DFT results

| Crystal | Space group | Functional | Density of states within about 0.4 eV of the Fermi energy [states/eV per atom] |
|---|---|---|---|
| Sn3SiGe4 | P-43m | DFT (r2SCAN) | 0.039 |